Computed values

1. AlN, Sr substitutional on Al, charge 0, spin 1/2, about Cs symmetry, nucleus: Al with 4 N at 1.87 to 1.90 Å, 4.48 Å from the atom with the most spin, mean of 2 alike: DFT-HSE06 (remark: the isotropic part lacks core polarization) smallest-magnitude principal component of A(²⁷Al) 2.32 MHz, aluminum-27 A-tensor principal value ranked second by magnitude 2.35 MHz, largest-magnitude principal component of A(²⁷Al) 7.33 MHz
2. sapphire (Al<sub>2</sub>O<sub>3</sub>), Hg substitutional on Al, charge 0, spin 1/2, about C1 symmetry, nucleus: Al with 6 O at 1.84 to 1.97 Å, 1.89 Å from the atom with the most spin: DFT-HSE06 (remark: the isotropic part lacks core polarization) smallest-magnitude principal component of A(²⁷Al) -6.50 MHz, aluminum-27 A-tensor principal value ranked second by magnitude -7.28 MHz, largest-magnitude principal component of A(²⁷Al) -7.85 MHz